Ru (P6₃/mmc), S substituting for Ru at the (101̄2) coherent twin boundary
functional: PBEsol on r2SCAN geometries
remark: not checked against measurements; the reference site may not be converged; a lower structure may be missing
ΔE_seg (smaller-volume site in the fault plane, negative = segregation favored): -1.550 eV

addition reaction MoO₂I₂ + CH₃OH → Mo(OHCH₂O)(OH)I₂ in the gas phase
functional: r2SCAN-D4//ωB97X-D3(BJ)
remark: not checked against measurements
ΔrH(298 K): 51.0 kJ/mol

an adatom of Na on free-standing monolayer 2H-WS2
functional: HSE06
remark: depends on the cell's size; not checked against measurements
binding energy of the free neutral atom to the sheet (positive if bound): 0.80 eV

Gd,Ta-codoped polar orthorhombic Hf₀.₅Zr₀.₅O₂ (Pca2₁) with 3.12% Gd and 3.12% Ta on the cation sites, fully relaxed, single Hf₁₅Zr₁₅GdTaO₆₄ SQS
functional: HSE06
remark: not checked against measurements
bulk modulus (Voigt–Reuss–Hill average): 208 GPa
G_VRH: 111 GPa

clean platinum (111) surface, reaction HfCl4 → HfCl3* + Cl* at a full inhibitor layer of trimethoxy(propyl)silane (bound by Si(nPr)(OMe)3 → SiC6H15O3* + ½ H2; 1.8 per nm²), 1.67 nm² periodic slab, gas held at 10 Pa
functional: transition-state theory on rev-vdW-DF2//r2SCAN+rVV10
remark: not checked against measurements; from a constrained structure, not a true saddle; the product can fall back, so it assumes a further step that takes 1 s; the top may be a constrained point on the way into the layer; with estimated vibrations
base-10 logarithm of the per-site net rate in s⁻¹ at 150 °C, assuming no competing reactions: -3.7
base-10 logarithm of the per-site net rate in s⁻¹ at 250 °C, assuming no competing reactions: -5.0
base-10 logarithm of the per-site net rate in s⁻¹ at 350 °C, assuming no competing reactions: -6.2

m-HfO₂(1̄11) fluorinated to 18.3 F per nm², reaction Hf* + F* + SiCl4(g) → HfCl* + SiFCl3(g) at a top Hf atom (originally bonded to already come out onto the surface, 6.3 Å from its site, and has 6 F), restructured surface, 1.31 nm² supercell
functional: RPBE//r2SCAN+rVV10
remark: not checked against measurements; the surface has many rebuilt forms, and lower ones may exist; the surface is metastable, as it has a lower form
reaction energy of the ligand uptake step: -0.15 eV

gas-phase reaction SnCl4 + H2O → SnCl3(OH) + HCl
functional: r2SCAN-D4//PBE0-D3(BJ)
remark: not checked against measurements; the saddle lies below the separated products; the barrier from the reactants' complex may be much higher
ΔH^‡ at 298 K for one step, referenced to isolated reactants: 45.0 kJ/mol

the gas-phase protolysis TaF5 + HI → TaF4I + HF
functional: ωB97M-V//ωB97X-D3(BJ)
remark: this method missed its lab check on activation energies; the saddle lies below the separated products
activation enthalpy at 298 K relative to the separated reactants on the singlet surface: 36.1 kJ/mol